Simulation summary

- AuCu3-type ThSn3 (Pm-3m): optB86b-vdW E_f -0.5 eV atom⁻¹